According to HSE06 hybrid DFT, Ag2 S4 Si1 Zn1 in I-42m has an electron effective mass m* of 0.23 m0. According to DFT (PBEsol), ZnLi3 in I4/mmm has a ρ_0λ within the basal plane of 9.068 10⁻¹⁶ Ω m² and a ρ_0λ along c of 9.402 10⁻¹⁶ Ω m². At the DFT (PBEsol) level, Al2 As1 Ga1 In1 P3 in Amm2 shows a mean atomic volume of 22.1 A^3/atom. According to PET-OMat-S (machine-learned potential), Cu1 P2 Si1 in P-4m2 has a formation enthalpy of -0.17 eV per atom. At the DFT (PBEsol) level, VWGe2Si2 in P4mm shows a calculated E_g of 0.00 eV. According to r2SCAN meta-GGA, Cd1 O5 Sn4 in I-4m2 (with the lattice vectors of CdZn4O5) has a wavenumber of the lowest-lying optical phonon at the Brillouin zone centre (negative if imaginary) of -283.4 cm⁻¹. At the PET-OMAD-S (machine-learned potential) level, As1 Li1 Sn1 in R-3m ((10-10) in-plane biaxial strain of -2%) shows a mean atomic volume of 21.3 A^3/atom. According to PET-OMAD-S (machine-learned potential), Al1 Mo1 W2 in P4_2/mmc has a Voigt–Reuss–Hill shear modulus of 132.1 GPa, an E_Hill of 335.3 GPa, a stiffness matrix element C11 of 482.1 GPa, a stiffness matrix element C12 of 119.8 GPa, a stiffness matrix element C13 of 124.2 GPa and a stiffness matrix element C33 of 476.7 GPa. At the MS1 level, Ga1 Na1 O4 Sn1 in I-4 shows an electron effective mass m* of 0.41 m0. According to PET-OMat-S (machine-learned potential), R-Nb2O5 in C2/m (under uniaxial strain of -3% in the [001] direction) has an energy relative to the unstrained structure of 8.865 meV/atom and a uniaxial stress (+ tensile, − compressive) of -7.021 GPa. According to DFT (PBEsol), ordered Ga0.25Al0.75N in P-4m2 has a mean atomic volume of 10.7 A^3/atom. According to BLYP+D3, Hg1 O1 in P3_221 ((11-20) in-plane biaxial strain of +3%) (remark: without LO-TO splitting) has a highest optical phonon frequency at Γ of 506 cm⁻¹. According to vdW-DF-cx, CdHgZn2Se4 in P-42m has a formation enthalpy of -0.50 eV per atom. According to HSE06 hybrid DFT, H1 I2 K1 in I4/mcm ((001) in-plane biaxial strain of -1.5%) has a mean atomic volume of 35.4 A^3/atom. At the r2SCAN+rVV10 level, Bi6 Ga5 In1 in P3m1 (at a pressure of 8 GPa) shows a mean atomic volume of 28.5 A^3/atom. At the M06-HF level, Al6 B1 Ga1 N8 in P-4m2 ((001) in-plane biaxial strain of -1%) shows a calculated direct band gap of 10.02 eV.